Computed values

With DFT-r2SCAN, we obtain for EuCeB8 (Cmmm, orthorhombic) a mean Bader charge (Ce) of 1.64 e, a mean Bader charge (Eu) of 1.43 e and a mean Bader charge (B) of -0.38 e.